{"formula": "SiO₂(101) (α-cristobalite, 4.9 single silanols/nm²)", "case": "band of the antisymmetric C-H stretch of CH3 bonded to N (the higher in wavenumber of 2 such; 3 modes per cell) at the reacting site after the step O-H* + HfCp(NMe2)3 → O-Hf(C5H5)(NMe2)2* + HNMe2, 1.6 nm² surface cell", "xc": "rev-vdW-DF2", "remark": "not checked against measurements; the product may have lower forms", "integrated IR absorption intensity per cell, polarised along the surface normal [km/mol]": 4.8}
{"formula": "Si(110) with adsorbed H covering the rest of the surface", "case": "band of the Si-H stretch of SiH3 bonded to Si (one mode per cell) at the reacting site before the step SiH3* → SiH* + H2(g) (at two bonded surface atoms (Si-SiH3 and Si-H)), 1.3 nm² surface cell", "xc": "PBEsol", "remark": "not checked against measurements", "integrated IR absorption intensity per cell, polarised along the surface normal [km/mol]": 0.0}